Computed values

Compound & System & Method & Remark & Result \\
\hline
gaseous Hf(NH3) & name: amminehafnium & binary-encounter-Bethe (BEB) theory on Hartree-Fock orbitals with an ωB97M-V threshold & not checked against measurements & total electron-impact ionization cross section at 8 eV 4.15 Å²; total electron-impact ionization cross section at 10 eV 6.60 Å²; total electron-impact ionization cross section at 12 eV 8.34 Å²; total electron-impact ionization cross section at 15 eV 10.1 Å²; total electron-impact ionization cross section at 20 eV 11.8 Å²; total electron-impact ionization cross section at 30 eV 13.3 Å² \\
gaseous Ir(NMe2)3 & name: tris(dimethylamido)iridium & binary-encounter-Bethe (BEB) theory on G0W0 levels//ωB97X-D3(BJ) & not checked against measurements & total electron-impact ionization cross section at 8 eV 0.618 Å²; total electron-impact ionization cross section at 10 eV 2.53 Å²; total electron-impact ionization cross section at 12 eV 4.56 Å²; total electron-impact ionization cross section at 15 eV 8.29 Å²; total electron-impact ionization cross section at 20 eV 16.0 Å²; total electron-impact ionization cross section at 30 eV 26.6 Å² \\
gaseous RuMe4 & name: tetramethylruthenium & binary-encounter-Bethe (BEB) theory on Hartree-Fock orbitals with an ωB97M-V threshold & not checked against measurements & total electron-impact ionization cross section at 8 eV 0.130 Å²; total electron-impact ionization cross section at 10 eV 0.770 Å²; total electron-impact ionization cross section at 12 eV 1.57 Å²; total electron-impact ionization cross section at 15 eV 3.41 Å²; total electron-impact ionization cross section at 20 eV 7.70 Å²; total electron-impact ionization cross section at 30 eV 13.5 Å² \\
gaseous Y(MeCp)3 & name: tris(methylcyclopentadienyl)yttrium & binary-encounter-Bethe (BEB) theory on G0W0 levels//ωB97X-D3(BJ) & not checked against measurements & total electron-impact ionization cross section at 8 eV 0.266 Å²; total electron-impact ionization cross section at 10 eV 2.48 Å²; total electron-impact ionization cross section at 12 eV 4.99 Å²; total electron-impact ionization cross section at 15 eV 10.8 Å²; total electron-impact ionization cross section at 20 eV 21.8 Å²; total electron-impact ionization cross section at 30 eV 37.1 Å² \\
gaseous Ir(allyl)(CO) & name: (allyl)(carbonyl)iridium & binary-encounter-Bethe (BEB) theory on G0W0 levels//ωB97X-D3(BJ) & not checked against measurements & total electron-impact ionization cross section at 8 eV 0.112 Å²; total electron-impact ionization cross section at 10 eV 1.20 Å²; total electron-impact ionization cross section at 12 eV 2.61 Å²; total electron-impact ionization cross section at 15 eV 4.83 Å²; total electron-impact ionization cross section at 20 eV 8.85 Å²; total electron-impact ionization cross section at 30 eV 14.4 Å² \\
gaseous Ti(NMe2)2(OH) & name: bis(dimethylamido)(hydroxo)titanium & binary-encounter-Bethe (BEB) theory on Hartree-Fock orbitals with an ωB97M-V threshold & not checked against measurements & total electron-impact ionization cross section at 8 eV 0.157 Å²; total electron-impact ionization cross section at 10 eV 0.573 Å²; total electron-impact ionization cross section at 12 eV 1.31 Å² \\
gaseous CoCp(PH3) & name: (cyclopentadienyl)(phosphine)cobalt & binary-encounter-Bethe (BEB) theory on G0W0 levels//ωB97X-D3(BJ) & not checked against measurements & total electron-impact ionization cross section at 8 eV 0.295 Å²; total electron-impact ionization cross section at 10 eV 1.21 Å²; total electron-impact ionization cross section at 12 eV 2.25 Å²; total electron-impact ionization cross section at 15 eV 4.56 Å²; total electron-impact ionization cross section at 20 eV 8.97 Å²; total electron-impact ionization cross section at 30 eV 15.4 Å² \\
gaseous W(C2H4)(CO)5 & name: pentacarbonyl(ethylene)tungsten & binary-encounter-Bethe (BEB) theory on G0W0 levels//ωB97X-D3(BJ) & not checked against measurements & total electron-impact ionization cross section at 8 eV 0.0540 Å²; total electron-impact ionization cross section at 10 eV 1.15 Å²; total electron-impact ionization cross section at 12 eV 2.33 Å²; total electron-impact ionization cross section at 15 eV 4.18 Å²; total electron-impact ionization cross section at 20 eV 9.29 Å²; total electron-impact ionization cross section at 30 eV 17.6 Å² \\